## amorphous In-Ga-Zn oxide (In:Ga:Zn = 4:2:3), Ga atom (with a share of the trapped electrons; neighbours O at 1.89, 1.92 and 1.92 Å; nearest metal Zn at 2.53 Å; 1.62 Å from the defect) at an O vacancy (charge 0; the missing O was bonded to 1 In, 1 Ga and 1 Zn; nearest metals Ga at 1.6 Å, Zn at 1.7 Å, In at 2.3 Å, In at 3.0 Å and Zn at 3.1 Å)
HSE06 ΔSCF on r2SCAN geometries results
remark: not checked against measurements; a learned potential made the glass
Ga 2p BE shift vs. mean Ga BE of the defect-free film: -0.56 eV

## antipolar o-ZrO2 (Pbca) with 18.8% Sb cation substitution compensated by 4.69% vacancies on the O sublattice, stress-free, one quasi-random Zr26Sb6O61 cell
LDA results
remark: not checked against measurements; a more distorted form of the stress-free antipolar phase is lower
total energy difference with respect to the polar Pca2_1 polymorph: 12.8 meV per formula unit

## model native oxide of Cu: Cu2O(100), bridging OH coverage 5.6 per nm², reaction C4H12NSi* + H2O → C4H13NOSi + H* at a full inhibitor layer of bis(dimethylamino)dimethylsilane (bound by SiMe2(NMe2)2 + H* → SiC4H12N* + C2H7N; 1.4 per nm²), 1.43 nm² cell, gas at 10 Pa
transition-state theory on r2SCAN+rVV10 results
remark: this method missed its lab check on layers' densities and losses; with estimated vibrations
log10(net TOF / s⁻¹) at 150 °C, without competing reactions: -12.6
log10(net TOF / s⁻¹) at 250 °C, without competing reactions: -10.2
log10(net TOF / s⁻¹) at 350 °C, without competing reactions: -8.5
log10(net TOF / s⁻¹) at 450 °C, without competing reactions: -7.3

## amorphous oxide with a metal composition of In:Ga:Zn = 1:4:1, 12 Zn atoms, defect-free, quenched sample 2
r2SCAN results
remark: not checked against measurements; a learned potential made the glass
standard deviation of per-atom Zn 1s binding-energy shifts in the initial-state approximation: 0.25 eV
minimum initial-state Zn 1s binding energy shift relative to the mean: -0.39 eV
initial-state EB,max − ⟨EB⟩ for the Zn 1s level of these atoms: 0.40 eV

## reaction Rh(EtCp)(cod)* → Rh(cyclo[C(CHCH3)CHCHCHCH])(cod)* + H* on Rh(111), cod: 1,5-cyclooctadiene
optB88-vdW//rev-vdW-DF2 results
remark: the same calculation in rev-vdW-DF2 missed its lab check
intrinsic activation energy of the surface step, from the adsorbed reactant: 0.48 eV
ETS relative to the gas-phase reactant: -1.15 eV

## the reaction RuCp2(g) + CH3CH(CH3)OH(g) → Ru(s) + 2 CpH(g) + CH3C(CH2)OH(g)
RPBE//rev-vdW-DF2 results
remark: this method missed its lab check, putting depositions too far uphill
reaction energy from total electronic energies: 1.13 eV
free energy change of the reaction at 200 °C, 1 bar of each gas: 0.09 eV
free energy change of the reaction at 300 °C, 1 bar of each gas: -0.11 eV
free energy change of the reaction at 400 °C, 1 bar of each gas: -0.30 eV

## an isolated pair of neutral Be and C atoms, lowest electronic state found, head-on collision, by centre-of-mass energy
scalar-relativistic ωB97M-V results
remark: not checked against measurements
minimum approach distance at an energy of 1000 eV: 0.1583 Å
minimum approach distance at an energy of 3000 eV: 0.0754 Å

## TiAlN2 in I41/amd, nitrogen-vacancy-assisted migration of nitrogen-site zinc, an ordered alloy
r2SCAN results
remark: this method missed its lab check; diffusion in real samples may be far faster
Q with thermal equilibrium vacancies (relative to N2): 6.72 eV

## Sc in place of Al paired with O in place of N at the 180° domain wall on (11-20) in wurtzite AlN, the armchair inversion boundary, charge +1, defect at (0.333, 0.667, 0) and (0.333, 0.667, -0.5) of the non-polar parent's cell, one defect per 107 Å² of wall, wall moving held flat
r2SCAN+rVV10 results
remark: not checked against measurements
activation energy for motion of an equal area of pristine domain wall: 2.042 eV

## clean copper (111) surface, reaction HfCp2Me2 → HfC11H13* + CH3* (HfCp2Me2 = bis(cyclopentadienyl)dimethylhafnium), 0.88 nm² cell
optB88-vdW//r2SCAN+rVV10 results
remark: not checked against measurements
energy of the adsorbed products relative to the separated reactants: -0.57 eV

## amorphous oxide with a metal composition of In:Ga:Zn = 2:1:1, O atom (bonded to 1 In, 2 Ga and 1 Zn; 2.56 Å from the defect) at an O vacancy holding two H (charge 0; as two H on metals; the missing O was bonded to 2 Ga and 1 Zn; nearest metals Ga at 1.9 Å, Zn at 1.9 Å, Ga at 2.2 Å, Ga at 2.8 Å and In at 3.6 Å)
r2SCAN results
remark: not checked against measurements; a learned potential made the glass; includes a lasting rearrangement of the glass; with the core hole its sign may differ
O 1s binding energy shift without final-state effects, relative to the O average in the defect-free film: 0.08 eV
O 1s binding energy shift in the initial-state approximation, relative to the same atom without the defect: -0.28 eV

## gaseous MoO(OH)2, name: dihydroxooxomolybdenum
ωB97M-V//ωB97X-D3(BJ) results
remark: a ground state's spin is unsure
E(cation//cation) − E(cation//neutral): -0.68 eV
change in anion energy upon geometry optimization from the neutral structure: -0.26 eV

## 4H-SiC in P63mc, boron-carbon pair (B(C)–C(i)), 4H polytype, charge -1, on the C site with 4 Si at 1.89 Å, atom: Si with 3 C at 1.86 to 1.89 Å and 1 B at 1.89 Å, 1.9 Å from the defect
HSE06 ΔSCF on r2SCAN geometries results
remark: such values missed their lab check; the frozen core may make Si's shifts 10 to 20% too large
ΔEB(Si 2p) relative to the same site in the perfect lattice: -1.38 eV
Si 2p binding energy minus its site-averaged value in the defect-free lattice: -1.36 eV

## single gas-phase pair of neutral Cu and W atoms, lowest electronic state found, head-on collision, by centre-of-mass energy
scalar-relativistic MP2 results
remark: not checked against measurements
minimum approach distance at an energy of 300 eV: 0.859 Å

## a-HfO2 functionalized with OH at 6.7 groups/nm², Si atom (bonded to 2 N and 2 C) of intact adsorbed SiMe2(NMe2)2, coverage 0.84 per nm²
r2SCAN ΔSCF on r2SCAN+rVV10 geometries results
remark: not checked against measurements; one small patch, and a learned potential made the glass
Si 2p3/2 core-level shift relative to Si bonded to 2 N and 2 C in gas-phase SiMe2(NMe2)2: -0.37 eV
initial-state part of the Si 2p3/2 shift (relative to Si bonded to 2 N and 2 C in gaseous SiMe2(NMe2)2): 0.61 eV
final-state (screening) part of the Si 2p3/2 shift (relative to Si bonded to 2 N and 2 C in gaseous SiMe2(NMe2)2): -0.98 eV

## amorphous Al2O3 with 7.2 OH per 100 Å² of surface, reaction [C2H3O2]* + MoO2Br2 → Br* + [C2H3O2]MoO2Br* at a full inhibitor layer of acetic acid (bound by AcOH + OH* → C2H3O2* + H2O; 5.4 per nm²), 1.11 nm² cell
optB88-vdW//r2SCAN+rVV10 results
remark: not checked against measurements; from a constrained structure, not a true saddle; one patch of a glass that a learned potential made; the reference layer relaxed to a lower form; the slab has a lower form
TS energy relative to separated reactants: 0.43 eV
ΔE‡ (from the adsorbed state): 1.33 eV

## amorphous oxide with a metal composition of In:Ga:Zn = 1:3:6, O atom (neighbours Zn at 1.99 Å (which has 4 O), In at 2.09 Å (5 O), Zn at 2.16 Å (4 O), Zn at 2.16 Å (5 O); 2.43 Å from the defect) at interstitial H (charge 0; as H on metal; nearest metals Zn at 1.7 Å, Zn at 1.7 Å, Ga at 2.5 Å, Zn at 2.9 Å and In at 3.4 Å)
r2SCAN results
remark: a learned potential made the glass; the structure isn't a minimum in HSE06; this form is never the stable one in HSE06
¹⁷O Fermi contact term: -36.5 MHz
smallest-magnitude principal value of the ¹⁷O hyperfine tensor: -20.6 MHz
principal ¹⁷O HFCC (middle in magnitude): -20.9 MHz
principal value of A(¹⁷O) with the largest magnitude: -68.0 MHz

## bare monoclinic ZrO2(-111), Cl atom (in Cl3Hf; bonded to Hf) of the adsorbed product of the step HfCl4 → HfCl3* + Cl*, coverage 0.75 per nm²
r2SCAN ΔSCF on r2SCAN+rVV10 geometries results
remark: not checked against measurements; the product may have lower forms
ΔBE(Cl 2p3/2) vs. Cl bonded to Hf in HfCl4(g): -1.72 eV
Cl 2p3/2 XPS shift due to initial-state effects, relative to Hf-bound Cl in HfCl4 vapor: -0.71 eV
final-state contribution to the Cl 2p3/2 core-level shift relative to Cl bonded to Hf in gas-phase HfCl4: -1.01 eV

## the gas-phase reaction AlCl2(OEt) → AlCl(OEt) + Cl
a collision-limit estimate on PBE0-D3(BJ) results
remark: not checked against measurements
upper-limit estimate of log10(k∞ / s⁻¹) at T = 200 °C: -35.6
upper-limit estimate of log10(k∞ / s⁻¹) at T = 300 °C: -26.4
upper-limit estimate of log10(k∞ / s⁻¹) at T = 400 °C: -20.0

## Y3Ni6Al2 in Im-3m, r2SCAN structure
r2SCAN + Boltzmann transport with a constant mean free path results
remark: not checked against measurements
orbital magnetoresistance with the field perpendicular to the current (three-axis average, field × mean free path = 100 T nm): 4.0 %
orbital magnetoresistance with the field perpendicular to the current (three-axis average, field × mean free path = 1000 T nm): 72 %
three-axis-averaged longitudinal orbital magnetoresistance at Bλ = 100 T·nm: 2.4 %
three-axis-averaged longitudinal orbital magnetoresistance at Bλ = 1000 T·nm: 32 %

## gas-phase dissociative ionization e⁻ + InBr3(PMe3) → InBr2(PMe3) + Br⁺ + 2 e⁻
B2GP-PLYP-D3(BJ)//ωB97X-D3(BJ) results
remark: not checked against measurements
thermochemical threshold at 0 K: 15.21 eV

## a regular Zn-O bond near the interface of amorphous HfO2 on amorphous In3GaZn2O8, 0.4 Å into the amorphous HfO2 from interface 2, total charge 0, reaction: Zn-O + H2 → Zn-H + H-O
r2SCAN results
remark: one path at one site in one model; the bonds that change differ from those named; only H's modes are counted; not checked against measurements
change in forward barrier height due to zero-point energy, for hydrogen: -0.068 eV
ZPE correction to the forward barrier (D): -0.048 eV
change in reverse barrier height due to zero-point energy, H case: -0.136 eV
zero-point correction to the reverse barrier with deuterium: -0.096 eV
reaction ZPE change, products minus reactants, with ¹H: 0.068 eV
reaction-energy shift from zero-point motion for ²H: 0.048 eV

## underdense amorphous InGaZnO4 of density 4.75 g/cm³, O atom (bonded to 2 Ga and 1 Zn; 2.80 Å from the defect) at an O vacancy holding two H (charge +2; as one H on metal and a hydroxyl; the missing O was bonded to 2 In and 1 Zn; nearest metals In at 2.0 Å, Zn at 2.5 Å, Zn at 2.8 Å, Zn at 3.7 Å and Ga at 4.0 Å)
LAK on r2SCAN geometries results
remark: such values missed their lab check; a learned potential made the glass; includes a lasting rearrangement of the glass
electric quadrupole coupling constant C_Q of the O-17 nucleus: 3.74 MHz

## SiH2I2 adsorbed on the (110) facet of Mo3Si with Si as the terminating layer
rev-vdW-DF2 results
remark: this method missed its lab check; some starts fell apart, so it may be short-lived
E_ads (negative if bound): -1.87 eV
formation energy (gas-phase references: HI, SiH4, H2): -3.21 eV